Task: estimate the HSE06 result for YN (P63/mmc) (+4.5% shear strain between [1-100] and [11-20]).
Answer: theoretical energy band gap 1.68 eV
As measured, unstrained YN (Fm-3m) has a band gap of 1.5 eV.

Task: estimate the PBEsol result for Ni2V2CaBaSb4 (No. 21).
Answer: bulk modulus 58 GPa

Q: What does PBEsol give for NiTaSi (No. 189)?
A: The heat of formation is -0.66 eV per atom.

Q: What does optB88-vdW give for ZnCd4S2Se3 (No. 44)?
A: The theoretical energy band gap is 0.64 eV.